{"formula": "decomposition of adsorbed (CH₃)₂NNH₂ to adsorbed N(CH₃)₂ and adsorbed NH₂ on the Ru(0001) surface", "xc": "RPBE//rev-vdW-DF2", "barrier height from the adsorbed reactant to the transition state [eV]": 0.34, "apparent activation energy relative to the gas-phase reactant [eV]": -0.15}
{"formula": "CH₃CH₂CH₃(a) → CH₃CH₂CH₂(a) + H(a) on the Mo(111) facet", "xc": "RPBE//rev-vdW-DF2", "remark": "the reactant is unbound in this method, so this means little", "barrier height from the adsorbed reactant to the transition state [eV]": 0.80}